DFT results

Cl⁻ + Cu(PH3)⁺ ion-pair channel of gas-phase CuCl(PH3) under electron impact
functional: CCSD(T)//ωB97X-D3(BJ)
remark: not checked against measurements
thermochemical threshold energy at 0 K: 7.38 eV

B-doped zinc-blende GaN (16.7% of cations replaced), zero external stress, random alloy modelled by one Ga40B8N48 SQS
functional: r2SCAN+rVV10
remark: not checked against measurements
energy relative to the wurtzite phase: 11.3 meV per formula unit

ring-opening step cyclo[CCH(O)CCHCHCH]* -> CCHCHCHCCHO* on the Mo(111) surface
functional: harmonic transition-state theory on RPBE//rev-vdW-DF2
log10 of the forward rate constant in s⁻¹ (200 °C): 4.9
log10 of the forward rate constant in s⁻¹ (300 °C): 6.5
log10 of the forward rate constant in s⁻¹ (400 °C): 7.5
log10 of the backward rate constant in s⁻¹ (300 °C): 1.9

cubic yttrium oxide in Ia-3, cubic, vacancy–Si defect pair (V_O–Si_Y), lowest-energy configuration for each charge state
functional: HSE06
remark: not checked against measurements
lowest principal value of the elastic dipole (positive if it expands the crystal) (charge +3, Fermi level at the valence band top): -14.8 eV
middle principal value of the elastic dipole (positive if it expands the crystal) (charge +3, Fermi level at the valence band top): -6.6 eV
highest principal value of the elastic dipole (positive if it expands the crystal) (charge +3, Fermi level at the valence band top): -2.6 eV

Cu2O(100) with 5.6 bridging OH per nm² (a model of copper's native oxide), dicarbonyl(methylcyclopentadienyl)(nitrosyl)molybdenum adsorbed, 1.43 nm² cell
functional: transition-state theory on HSE06-D3(BJ)//r2SCAN+rVV10
remark: not checked against measurements
Arrhenius activation energy of molecular desorption (250 °C): 0.92 eV
log10 of the rate constant of molecular desorption in s⁻¹ (150 °C): 7.0
log10 of the rate constant of molecular desorption in s⁻¹ (250 °C): 9.1
log10 of the rate constant of molecular desorption in s⁻¹ (350 °C): 10.5
log10 of the rate constant of molecular desorption in s⁻¹ (450 °C): 11.5

amorphous Si3N4 with surface densities of 4.3 NH2 and 4.3 NH per nm², reaction N-H* + HfCl4 → N-HfCl3* + HCl at a full inhibitor layer of acetic acid (bound by AcOH + NH2* → C2H3O2* + NH3; 4.3 per nm²), less one molecule per cell,, 1.16 nm² slab cell, gas phase at 10 Pa
functional: transition-state theory on rev-vdW-DF2//r2SCAN+rVV10
remark: not checked against measurements; its edge-sharing tetrahedra may be unusually reactive; one patch of a glass that a learned potential made; the slab has a lower form; with estimated vibrations
log10 of the net rate per site in s⁻¹, ignoring competing reactions (150 °C): -4.8
log10 of the net rate per site in s⁻¹, ignoring competing reactions (250 °C): -1.4
log10 of the net rate per site in s⁻¹, ignoring competing reactions (350 °C): 0.9

quartz (silica) in P3221, trigonal, vacancy–Zr defect pair (V_O–Zr_Si), charge +2, atom: O with 1 Si at 1.62 Å and 1 Zr at 1.94 Å, 1.9 Å from the defect
functional: r2SCAN ΔSCF
remark: such values missed their lab check
final-state (screening) part of the O 1s shift (relative to the perfect crystal): -0.75 eV

wurtzite Al0.67Sc0.33N in which Ca replaces 4.17% of the cations and O replaces 4.17% of the anions, fully relaxed, single Al30Sc16Ca2N46O2 SQS, single domain
functional: PBEsol
remark: the same calculation in r2SCAN+rVV10 missed its lab check
piezoelectric constant d33: 43.1 pm/V
piezoelectric constant d31: -14.8 pm/V
piezoelectric constant d15: -2.4 pm/V
piezoelectric constant d33,f of a clamped film (along c): 19.27 pm/V

gaseous AuCl(NH3), name: amminechlorogold
functional: ωB97M-V without VV10//ωB97X-D3(BJ)
remark: not checked against measurements
mean static electronic polarizability: 8.75 Å³

clean Ru(0001), reaction [C2H5S]* + Ru(EtCp)2 → EtCp* + [C2H5S]Ru(EtCp) (Ru(EtCp)2 = bis(ethylcyclopentadienyl)ruthenium) at a full inhibitor layer of ethanethiol (bound by EtSH → C2H5S* + ½ H2; 6.3 per nm²), cell footprint 1.57 nm²
functional: rev-vdW-DF2//r2SCAN+rVV10
remark: not checked against measurements; a structure isn't fully relaxed; an inhibitor lifts off the surface, over an unknown barrier; from a constrained structure, not a true saddle
transition-state energy (relative to the separated reactants): 5.40 eV
activation barrier (from the adsorbed state): 5.98 eV

one Y atom on free-standing monolayer 1H-WS2 with one S vacancy in the upper face
functional: RPBE on r2SCAN+rVV10 geometries
remark: not checked against measurements
barrier to pass through the sheet from where it lands (from above): 8.23 eV
barrier to pass through the sheet from where it lands (from below): 5.56 eV

CuO (bulk) in P21/c, etch reaction CuO(s) + 2 HCOOH(g) → Cu(HCOO)2(g) + H2O(g)
functional: HSE06-D3(BJ)//r2SCAN+rVV10
remark: only r2SCAN+rVV10 has a lab check's verdict; r2SCAN+rVV10 distorts this crystal's cell
overall reaction energy per atom removed: 0.78 eV

cell of 16 MgO formula units in the NaCl structure with 2 Be substituting for Mg, one quasi-random cell, stress-free, space group Cm, pseudocubic axes a ≤ b ≤ c, single domain at 0 K and fixed strain
functional: r2SCAN+rVV10 with PBEsol's Born charges and ε∞
remark: this method missed its lab check; r2SCAN+rVV10 misses the rise in permittivity seen in real (Be,Mg)O films
mean static permittivity: 9.70
static permittivity along a: 9.44
static permittivity along b: 9.44
static permittivity along c: 10.2

freestanding (010)-oriented Hf0.5Zr0.5O2 thin film 8 cation layers thick, cut from the ferroelectric orthorhombic Pca2_1 phase, c as the polar axis, Hf layers alternating with Zr layers, each surface carrying 2 adsorbed H2O per 27 Å²
functional: one-shot HSE06 on r2SCAN+rVV10 orbitals and geometries
remark: this method missed its lab check; sensitive to the arrangement of H; the k-mesh can miss a band edge
ionisation energy (from the bulk band edge, mean of both faces): 7.74 eV

In-Ga-Zn oxide (amorphous, 2:2:1 metal atomic ratio), O atom (bonded to 1 Ga and 2 Zn; 3.35 Å from the defect) at interstitial H (charge +1; as a hydroxyl; nearest metals Ga at 2.5 Å, Zn at 2.6 Å, In at 2.8 Å, In at 2.8 Å and In at 3.0 Å)
functional: r2SCAN
remark: not checked against measurements; a learned potential made the glass; without the cell's charged background, about 0.2 eV higher per unit of positive charge; with the core hole its sign may differ
initial-state O 1s binding-energy shift (relative to its element's mean in the defect-free film): 0.28 eV
initial-state O 1s binding-energy shift (relative to the same atom without the defect): 0.36 eV

strained Ge(001)-2x1:H (−1.5% in-plane, negative for compression), reaction H* + H* → H2(g) (recombinative desorption; both atoms leave one Ge atom) with both atoms from the first of two neighbouring top atoms that aren't dimerised (GeH-H and GeH-H), cell cross-section 2.48 nm² parallel to the surface
functional: r2SCAN+rVV10
zero-point correction to the activation barrier: -0.11 eV
zero-point correction to the reaction energy (to the separated products): -0.13 eV

polar orthorhombic (Pca2_1) HfO2, Ce on 6.25% of cation sites, dopants filling adjacent cation planes in turn, planes normal to the polar phase's c axis, unstressed Hf30Ce2O64 supercell, single-domain, long axis labelled 1, positive 3 along the polarization relative to the fluorite parent phase
functional: PBEsol
remark: not checked against measurements
piezoelectric constant d33: -2.4 pm/V
piezoelectric constant d31: -2.5 pm/V
piezoelectric constant d32: -1.9 pm/V
piezoelectric constant d15: -2.2 pm/V
piezoelectric constant d24: 7.7 pm/V
piezoelectric constant d33,f of a clamped film (along c): -3.84 pm/V

SiC in F-43m, recoiling C atom, bonded to 4 Si, 184-atom cell at 0 K, kicked along [1 0.08 0.09], 55° from pointing at a bonded neighbour, on a line that passes 0.5 Å from the C atom 4.3 Å ahead, one trajectory after a recoil of 22.6 eV
functional: r2SCAN molecular dynamics
potential energy over the perfect crystal's (at 24.09 fs): 15.79 eV
potential energy over the perfect crystal's (at 35.84 fs): 16.99 eV
potential energy over the perfect crystal's (at 53.47 fs): 18.05 eV
potential energy over the perfect crystal's (at 81.38 fs): 17.30 eV
potential energy over the perfect crystal's (at 120.21 fs): 16.85 eV
potential energy over the perfect crystal's (at 181.32 fs): 15.88 eV

gaseous ReO2, name: rhenium dioxide
functional: ωB97M-V without VV10//ωB97X-D3(BJ)
dipole moment: 2.02 D

interstitial hydrogen in low-density amorphous InGaZnO4 (4.75 g/cm³), model 7 (168 atoms/cell)
functional: HSE06 (relaxed in HSE06)
remark: a learned potential made the glass; not checked against measurements; the RPA puts such levels lower in energy
transition level below conduction band (+1/-1, between each charge's most stable site, counting only the hydride at -1): -0.60 eV
transition level below conduction band (+1/-1, between each charge's most stable site): -0.02 eV

unimolecular decomposition MoOBr3⁻ → O + MoBr3⁻ in vacuum
functional: ωB97M-V//ωB97X-D3(BJ)
remark: not checked against measurements; unsure, as CCSD(T) disagrees
dissociation energy at 0 K: 6.44 eV

the gas-phase dissociative electron attachment e⁻ + TiHCl3 → TiHCl2 + Cl⁻
functional: CCSD(T)//ωB97X-D3(BJ)
remark: not checked against measurements; some of this molecule's thresholds have a large triples correction
thermochemical threshold energy at 0 K: 0.79 eV

CHC adsorbed on Ir(211), 1.09 nm² of surface per periodic cell
functional: r2SCAN+rVV10//rev-vdW-DF2
mean formation energy per adsorbate (0.9 per nm², against CH4(g) and H2(g)): 1.58 eV
mean formation energy per adsorbate (2.7 per nm², against CH4(g) and H2(g)): 1.62 eV
mean formation energy per adsorbate (3.7 per nm², against CH4(g) and H2(g)): 1.86 eV
mean formation energy per adsorbate (5.5 per nm², against CH4(g) and H2(g)): 2.18 eV
mean formation energy per adsorbate (6.4 per nm², against CH4(g) and H2(g)): 2.40 eV
mean formation energy per adsorbate (7.3 per nm², against CH4(g) and H2(g)): 2.58 eV

amorphous Al2O3 with 7.2 OH/nm², inhibitor layer of pivalic acid (bound by tBuCOOH + OH* → C5H9O2* + H2O), cell footprint 1.11 nm²
functional: HSE06-D3(BJ)//r2SCAN+rVV10
remark: r2SCAN+rVV10 missed its lab check on layers' densities and losses; one patch of a glass that a learned potential made; the slab has a lower form
reaction energy per added molecule (from 0 to 0.9 per nm²): -1.01 eV
reaction energy per added molecule (from 0.9 to 1.8 per nm²): -0.75 eV
reaction energy per added molecule (from 1.8 to 2.7 per nm²): -0.48 eV
reaction energy per added molecule (from 2.7 to 3.6 per nm²): -0.12 eV
reaction energy per added molecule (from 3.6 to 4.5 per nm²): 2.23 eV

additional silver atom in the amorphous SiO2 matrix, average of the lowest-energy sites of the cells
functional: r2SCAN
remark: not checked against measurements; a learned potential made the glass
transition level above valence band (+1/0): 4.15 eV
transition level above valence band (0/-1): 4.99 eV

gas-phase reaction SiF3(SH) → SiF3 + SH
functional: PBE0-D3(BJ)
remark: not checked against measurements
bond dissociation enthalpy at 298 K: 394.6 kJ/mol
reaction entropy at 298 K and 1 bar: 147 J/(mol K)

distorted cubic TaN(100) without adsorbates, O atom (bonded to C, and to Ta of the surface; O-C 1.28 Å, O-surface Ta 2.10 Å; one of 2 alike) of intact adsorbed Mo(CO)6, at a coverage of 0.65/nm²
functional: r2SCAN+rVV10
remark: the thin slab distorts; the surface is metastable, as it has a lower form
height above the adsorbate-free surface's top heavy atom: 1.5 Å

NiSi in Pnma, randomly placed interstitial N atoms, 6.2 per 100 lattice sites
functional: PBEsol
remark: a cell changed shape, which a film might not allow
density: 5.97 g/cm³
volume change from the perfect crystal with as many sites (uncertain by 0.5 points or more): 4.0 %

reaction CO* → C* + O* on Al/Ni-terminated NiAl(110) precovered with 8.5 CO per nm², 0.94 nm² of surface per periodic cell
functional: RPBE//rev-vdW-DF2
remark: the surface itself rearranges; the barrier may be too high, as the path starts above the reactants' lowest state; the saddle has no imaginary mode on a rigid slab; the saddle is mainly another motion than the bond's breaking
reverse activation barrier from the separately adsorbed products: 1.91 eV

gas-phase dissociative ionization e⁻ + HCOOMe → CH3OCO⁺ + H + 2 e⁻, parent molecule: methyl formate
functional: PBE0-D3(BJ)//ωB97X-D3(BJ)
thermochemical threshold energy at 0 K: 11.53 eV

reaction AlH2(Cp)* → AlH(Cp)* + H* on Al/Rh-terminated RhAl(110)
functional: harmonic transition-state theory on r2SCAN+rVV10//rev-vdW-DF2
remark: the same calculation in rev-vdW-DF2 missed its lab check on barriers
log10 of the forward rate constant in s⁻¹ (200 °C): 12.8
log10 of the forward rate constant in s⁻¹ (300 °C): 12.8
log10 of the forward rate constant in s⁻¹ (400 °C): 12.9
log10 of the backward rate constant in s⁻¹ (300 °C, per site at unit coverages): 12.7
log10 of the reaction probability per collision from the gas (300 °C): 0.0

bare Al(110) following nitrogen adsorption, 8.9 × 10¹⁴ cm⁻² N added, removal of one surface atom as Al(g), simulation cell with a 0.90 nm² cross-section parallel to the surface
functional: RPBE//r2SCAN+rVV10
remark: not checked against measurements; a rebuilt layer, which a real surface needn't reach; an upper bound
removal energy (at the easiest site found, with any ligands taken from the surface): 3.36 eV